Computed values

Task: estimate the AM05 result for tetragonal BaSrCa₄P₂Sb₂ (I4mm).
Answer: atomic volume 35.9 Å³/atom